the learned potential PET-MAD, at its own relaxed structure and not DFT's predicts that cubic Mo6IrP (#200) has a V0 (MLIP-relaxed structure) of 14.79 Å^3/atom, a formation energy ΔEf with structures relaxed and evaluated by a machine-learned interatomic potential of -0.196 eV per atom and a MLIP energy above competing phases (MLIP-relaxed structures) of 58 meV atom⁻¹.
r²SCAN+rVV10 gives tetragonal BaIr2P2 (#139) a width of the photon-energy interval showing hyperbolic behaviour of 0.00 eV, a chroma of 7, a lightness in CIE L*a*b* colour space of 68, a red–green coordinate a* of 0.00, a CIELAB yellow-blue coordinate b* of 6 and a smallest eigenvalue of the plasma frequency tensor of 4.20 eV.
G0W0@r²SCAN predicts that tetragonal Hg2GeS4 (#82) (start: r²SCAN) has a smallest direct energy gap from single-shot GW with r²SCAN orbitals and eigenvalues of 2.13 eV and an Eg,dir − Eg (G0W0 on r2SCAN) of 0.00 eV.
r²SCAN predicts that BaMgPF (P4/nmm) has a density of 3.96 g cm⁻³, a ΔE vs. competing phases of -30 meV atom⁻¹ and a cohesive energy of 4.31 eV per atom.
a learned potential, on a structure that the potential relaxed and DFT didn't predicts that trigonal Ba3GeTeF5 (#164) has a MLIP-relaxed volume (no DFT relaxation) of 23.10 Å^3/atom, a MLIP formation energy (MLIP-relaxed structure, no DFT relaxation) of -3.281 eV per atom and a ΔE_MLIP vs. competing phases (MLIP-relaxed, not DFT-relaxed) of 93 meV atom⁻¹.
r²SCAN+rVV10 gives YP12I3 (P-1) a splitting between the top two valence bands at the VBM of 0.75 eV, a smallest splitting between the lowest and next conduction bands near the conduction band minimum of 0.19 eV, a minimum splitting between the top two valence bands near the VBM of 0.57 eV, a magnitude of the exchange splitting of the conduction band edge of 0.00 eV, a splitting between the spin-up and spin-down valence band maxima of 0.00 eV and an average effective mass of the heavier carrier of 0.32 mₑ.
r²SCAN+rVV10 gives monoclinic TlGeBrCl2 (#8) a computed electronic band gap of 1.19 eV.
optB86b-vdW gives rhombohedral SnSb2Te4 (#166) a magnetization M of 0.00 μB per atom.
HSE06 gives trigonal In2AsSeBr (#156) a formation energy of -0.55 eV per atom.
r²SCAN predicts that monoclinic Na3VO4 (#4) has a formation energy of -2.33 eV per atom. In the lab, Na3VO4 (phase not stated) shows a formation enthalpy of -1756 kJ/mol (298 K).
r²SCAN predicts that cubic Mg2RhSb (#225) has a density of 6.21 g cm⁻³, a ΔE vs. competing phases of 342 meV atom⁻¹, a cohesive energy of 3.08 eV per atom and an electronic density of states at the Fermi level N(EF) of 0.36 per eV per atom.
r²SCAN+rVV10 predicts that hexagonal ScPdAs (#186) has a magnetization M of 0.00 μB per atom.
r²SCAN predicts that hexagonal Cs3Na2LiSb2 (#194) (gap: HSE06, wavelength: 589, thickness: 50) has a computed Kane energy EP of the lowest direct interband transition of 0.00 eV.
r²SCAN+rVV10 gives rhombohedral AgAlS2 (#160) an average electron effective mass of 0.33 mₑ.
r²SCAN gives W2MoTc (Fm-3m) a density of 15.12 g cm⁻³, a ΔE vs. competing phases of 21 meV atom⁻¹, a cohesive energy of 6.94 eV per atom and an electronic density of states at the Fermi level N(EF) of 0.73 per eV per atom.
HSE06 predicts that tetragonal Cs2LuBrF4 (#123) has a computed electronic band gap of 5.13 eV.
r²SCAN predicts that La2Y2Sn3Si (Amm2) has an average volume per atom of 28.6 Å^3/atom.
LDA gives α-AgAlO2 a TDDFT absorption depth at 30.4 nm of 13.4 nm, a TDDFT absorption depth at 58.4 nm of 6.8 nm, a reflectivity at 30.4 nm (TDDFT) of 1.36 % and a reflectivity at 58.4 nm (TDDFT) of 14.3 %.
HSE06 predicts that cubic BaTe (#221) has a computed electronic band gap of 1.45 eV.
HSE06 predicts that In2Te5(I) (#9) has a computed minimum direct band gap of 1.65 eV.
PET-MAD, anharmonic (SCPH), at 300 K, on a structure that the potential relaxed and DFT didn't predicts that tetragonal RbLi2AcF6 (#123) (temperature: 300) has a volume at 300 K from SCPH with a machine-learned potential of 12.65 Å^3/atom.
r²SCAN, from the optical spectrum gives cubic Th3TlC (#221) an intraband plasma frequency of 4.23 eV.
r²SCAN+rVV10 gives rhombohedral KSnI3 (#161) a formation energy of -0.96 eV per atom.
r²SCAN predicts that monoclinic RuPd6Pt9P2 (#12) has an average volume per atom of 14.9 Å^3/atom.